DFT results

formula	symmetry	case	functional	electron work function (on the side cut with Al and Sc outermost) [eV]	electron work function (on the side cut with Al outermost) [eV]
Al3Sc (scandium trialuminide)	Pm-3m, cubic	(100) surface, L12 structure, 16.3 Å slab, relaxed in the 1×1 cell, cut between atomic planes 2.04 Å apart, with Al and Sc outermost on one side and Al on the other	r2SCAN	3.7	4.4